Compound, Case, Functional, Remark, Adsorption energy (negative if bound) [eV]
H2S on OCH3-functionalized α-cristobalite SiO2(101) (4.9 OCH3 per nm²), "coverage 0.61 per nm², intact", RPA@PBEsol//r²SCAN+rVV10, "not checked against measurements; distant slab atoms move, so it may depend on the cell's size", -0.20